DFT results

GGA-PBEsol run on Ca2Ni2Zn (space group Immm), (100) surface, film thickness 8.2 Å finished: work function φ = 3.15 eV
GGA-PBEsol run on PtPd5 (space group P-6m2), (11-20) surface, 6.8 Å film finished: work function φ = 4.89 eV
GGA-PBEsol run on WNi3Zn2 (space group P4/mmm), (110) surface, 7.5 Å film finished: work function φ = 4.73 eV
OFR2 run on MgAg8In2 (space group C2/m), (100) surface, film thickness 21.5 Å finished: work function φ = 4.06 eV